{"formula": "Li8TeO3", "sg": "Pm-3m", "xc": "PBE", "remark": "doubtful: the cell and its end members may not have kept one structure", "E_mix (ref. Li2O and Li2Te, both Fm-3m) [meV atom⁻¹]": 285.3}